Calculated properties

With B2GP-PLYP-D3(BJ)//ωB97X-D3(BJ), we obtain for the loss of NiPr₂ from ScCl₂(NiPr₂) to give ScCl₂ in the gas phase (remark: not checked against measurements) a bond dissociation energy (BDE) at 0 K of 4.28 eV.
With PBE0-D3(BJ)//ωB97X-D3(BJ), we obtain for homolysis of the TiCl₃(py)–Cl bond in gas-phase TiCl₄(py) (py: pyridine) (remark: not checked against measurements) a bond dissociation energy (BDE) at 0 K of 3.01 eV.
With CCSD(T)//ωB97X-D3(BJ), we obtain for the gas-phase dissociation Mg(NEt2)(OH) → Mg(OH) + NEt2 (remark: not checked against measurements) a bond dissociation energy (BDE) at 0 K of 3.09 eV.
With PBE0-D3(BJ)//ωB97X-D3(BJ), we obtain for the gas-phase dissociation P(NEt2)2(OH) → P(NEt2)2 + OH (remark: not checked against measurements) a bond dissociation energy (BDE) at 0 K of 3.96 eV.
Calculations on the gas-phase dissociation ScCp2(SH) → ScCp2 + SH with ωB97M-V//ωB97X-D3(BJ) (remark: not checked against measurements) yield a bond dissociation energy (BDE) at 0 K of 3.78 eV.
Calculations on the gas-phase dissociation VPhCl3 → VPhCl2 + Cl with r2SCAN-D4//ωB97X-D3(BJ) (remark: not checked against measurements) yield a bond dissociation energy (BDE) at 0 K of 3.75 eV.
With r2SCAN-D4//ωB97X-D3(BJ), we obtain for the loss of CO from Cr(CO)₅(OH₂) to give Cr(CO)₄(OH₂) in the gas phase (remark: not checked against measurements) a bond dissociation energy (BDE) at 0 K of 1.59 eV.
Calculations on the gas-phase dissociation As(NH2)(OtBu)2 → As(NH2)(OtBu) + OtBu with B2GP-PLYP-D3(BJ)//ωB97X-D3(BJ) (remark: not checked against measurements) yield a bond dissociation energy (BDE) at 0 K of 3.33 eV.
Calculations on the gas-phase dissociation SbMe2(NEt2) → SbMe(NEt2) + CH3 with ωB97M-V//ωB97X-D3(BJ) (remark: not checked against measurements) yield a bond dissociation energy (BDE) at 0 K of 2.44 eV.
Calculations on Cl atom loss from gaseous TiCl₃(NCO) to form TiCl₂(NCO) with CCSD(T)//ωB97X-D3(BJ) (remark: not checked against measurements; some of this molecule's thresholds have a large triples correction) yield a bond dissociation energy (BDE) at 0 K of 4.01 eV.
With B2GP-PLYP-D3(BJ)//ωB97X-D3(BJ), we obtain for the gas-phase dissociation Fe(CO)3(py) → Fe(CO)3 + pyridine (py: pyridine) (remark: not checked against measurements; spin-contaminated) a bond dissociation energy (BDE) at 0 K of 1.02 eV.